Simulation summary

adsorbed CH2C(O)CHCO on Cu(111); rev-vdW-DF2; shortest C–Cu bond length between adsorbate and surface 2.11 Å; shortest O–Cu bond length between adsorbate and surface 2.04 Å; length of the C–H bond in the adsorbed state 1.09 Å; length of the longest C-C bond within the adsorbed species 1.49 Å; max. C-O bond length (adsorbate) 1.28 Å